monoclinic hafnium oxide, defect pair of a Nb atom occupying a Hf lattice site and interstitial N (Nb_{Hf}–Nᵢ), charge +2, C1 symmetry by RPBE at r2SCAN's lattice => average N–O bond length over 2 bonds to the defect N 1.472 Å
InGaZnO4 (space group P2/m), N on O's site, Ga and Zn ordered in rows, charge +4, C1 symmetry by HSE06 at r2SCAN's lattice (remark: further local modes may be missing) => average N–O bond length over 2 bonds to the defect N 1.343 Å
rhombohedral lanthanum aluminate (space group R3̄c), defect pair of a Mg atom occupying an Al lattice site and a N atom occupying an O lattice site (Mg_{Al}–N_{O}), charge +3, C1 symmetry by PBEsol at r2SCAN's lattice (remark: the defect has a further local mode, which wasn't calculated) => average N–O bond length over 2 bonds to the defect N 1.358 Å
cubic indium oxide, defect pair of a N atom occupying an O lattice site and an In-site vacancy (N_{O}–V_{In}), charge +2, C1 symmetry by RPBE at r2SCAN's lattice (remark: the defect has a further local mode, which wasn't calculated) => average N–O bond length over 2 bonds to the defect N 1.271 Å
ordered Hf₀.₅Zr₀.₅O₂ (space group Pc), defect pair of a Ga atom occupying a Hf lattice site and a N atom occupying an O lattice site (Ga_{Hf}–N_{O}), polar orthorhombic phase, Hf and Zr in alternate (001) planes, charge +2, at a 4-fold site of O, C1 symmetry by HSE06 at r2SCAN's lattice => average N–O bond length over 2 bonds to the defect N 1.428 Å